Calculated properties

r²SCAN gives ScCo2Ga3 in Cmcm, no. 63 an average volume per atom of 15 A^3/atom.
r2SCAN+rVV10 predicts that InGa2UCl8 in P2/m, no. 10 has an average volume per atom of 32 A^3/atom.
r²SCAN gives WAlSi in Fdd2 an average volume per atom of 14 A^3/atom.
r²SCAN gives Pd2MnIn in P4/mmm, no. 123 an average volume per atom of 16 A^3/atom.
r²SCAN predicts that ScPd7As2 in I4/mmm, no. 139 has an average volume per atom of 16 A^3/atom.
r²SCAN gives Sr3BiGaO6 in P21/c, no. 14 an average volume per atom of 15 A^3/atom.
r²SCAN predicts that Co5Si3 in P63/mcm, no. 193 has an average volume per atom of 11 A^3/atom.
r²SCAN predicts that Zr2Pd3Pt3 in Pmmm, no. 47 has an average volume per atom of 16 A^3/atom.
r²SCAN predicts that Cu2MnGaSe4 in I-4, no. 82 has an average volume per atom of 22 A^3/atom.
r²SCAN gives Sc4RuPt3 in I4/mmm an average volume per atom of 17 A^3/atom.
r²SCAN gives VRhPdAu in P4mm, no. 99 an average volume per atom of 15 A^3/atom.
r²SCAN gives NaCaAlSi2O7 in P21, no. 4 an average volume per atom of 12 A^3/atom.